| crystal | space group | case | functional | result | expt. |
|---|---|---|---|---|---|
| C6Cl4BrNO | P21 | - | DSH | computed smallest direct gap 4.392 eV | - |
| AuAlSe2 | I-42d | - | HSE12 | computed smallest direct gap 1.418 eV; harmonic average of the effective mass of holes over crystal directions 0.350 m₀ | - |
| W2MoSe6 | P-6m2 | +1.5% biaxial strain in the (0001) plane | GW (G0W0 from HSE06) | computed smallest direct gap 1.935 eV | - |
| Cu2HgSiSeS2Te | Cm | - | HISS+SOC | computed smallest direct gap 1.500 eV | - |
| BaNaAlF6 | P312 | at 1.5 GPa | DSH | computed smallest direct gap 13.07 eV | - |
| RbMg4Sb3 | P4/mmm | +1% uniaxial strain along [001], other dimensions held | hybrid DFT (HSE06) | computed smallest direct gap 1.685 eV; harmonic average of the effective mass of holes over crystal directions 0.544 m₀; E(ε) − E(0) 0.313 meV/atom; tension-positive uniaxial stress 0.315 GPa | - |
| AgCNS | C2/c | -1.5% uniaxial strain along [100] | N12-SX | computed smallest direct gap 3.740 eV | - |
| Li6PO5I | F-43m | +2% biaxial strain in the (001) plane | DD-PBE0 | computed smallest direct gap 8.136 eV | - |
| double perovskite MgLa2GeO6 | - | -3% biaxial strain in the (0001) plane, other dimensions held | hybrid DFT (HSE06) | computed smallest direct gap 6.146 eV; average in-plane stress (σ_xx + σ_yy)/2 (tensile > 0) -14.30 GPa | - |
| SnO2 | Pbca | - | DFT (r2SCAN) | computed smallest direct gap 1.986 eV | SnO2 (P42/mnm): band gap = 3.6 eV (n-type) |
| C7H3F2N | P21/m | at 3 GPa | PBEsol0 | computed smallest direct gap 4.986 eV | - |
| Li2Ga2S3Te | C2 | - | DD-RSH-CAM | computed smallest direct gap 3.957 eV | - |
| C10Cl4N4S4 | P21/c | - | HSE06+D3(BJ) | computed smallest direct gap 2.446 eV | - |
| C6H4F8N2O6 | P-1 | - | rVV10 | computed smallest direct gap 4.327 eV | - |
| MgAg2SnSe4 | I-4 | - | MN15 | computed smallest direct gap 2.542 eV | - |
| C3H3ClN2O3 | P21/m | - | HSE06+D3 | computed smallest direct gap 4.427 eV; harmonic average of the effective mass of holes over crystal directions 3.280 m₀ | - |